Computed values

MgTe2O5 in Pbcn, no. 60, missing oxygen atom, site 8d at 0.19 0.21 0.18, in the growth that favours it most; r2SCAN with HSE06 band edges (remark: further charges may be stable); formation energy E_f of the defect with charge +2 for a Fermi level at the top of the valence band -0.85 eV; formation energy E_f of the defect with charge +1 for a Fermi level at the top of the valence band 0.28 eV; formation energy E_f of the defect with charge 0 for a Fermi level at the top of the valence band 1.39 eV
Be2Sn2As3P in C2, no. 5, oxygen replacing arsenic, site 4c at 0.25 0.74 0.7, in the growth that favours it most; r2SCAN with HSE06 band edges (remark: further charges may be stable); formation energy E_f of the defect with charge +1 for a Fermi level at the top of the valence band 3.59 eV; formation energy E_f of the defect with charge -1 for a Fermi level at the top of the valence band 3.85 eV; formation energy E_f of the defect with charge -2 for a Fermi level at the top of the valence band 4.98 eV; formation energy E_f of the defect with charge -3 for a Fermi level at the top of the valence band 6.47 eV
RbSn2Br5 (rubidium tin bromide) in I4/mcm, no. 140, missing tin atom, in the growth that favours it most; r2SCAN+rVV10 with HSE06 band edges (remark: further charges may be stable); formation energy E_f of the defect with charge 0 for a Fermi level at the top of the valence band 1.69 eV; formation energy E_f of the defect with charge -1 for a Fermi level at the top of the valence band 2.56 eV; formation energy E_f of the defect with charge -2 for a Fermi level at the top of the valence band 3.57 eV
beta-potassium bismuth disulfide, nickel replacing bismuth, in the growth that favours it most; r2SCAN+rVV10 with HSE06 band edges (remark: further charges may be stable); formation energy E_f of the defect with charge +3 for a Fermi level at the top of the valence band 0.05 eV; formation energy E_f of the defect with charge +2 for a Fermi level at the top of the valence band 0.36 eV; formation energy E_f of the defect with charge +1 for a Fermi level at the top of the valence band 1.09 eV; formation energy E_f of the defect with charge 0 for a Fermi level at the top of the valence band 1.63 eV; formation energy E_f of the defect with charge -1 for a Fermi level at the top of the valence band 2.26 eV; formation energy E_f of the defect with charge -2 for a Fermi level at the top of the valence band 4.69 eV